Simulation summary

ReWMoTaSe8 (space group #25); PBEsol+SOC (remark: doubtful: it includes the strain energy of another functional's geometry); energy relative to the composition-weighted average of TaMo2ReSe8 and TaW2ReSe8 in their Pmm2 forms 0.205 meV atom⁻¹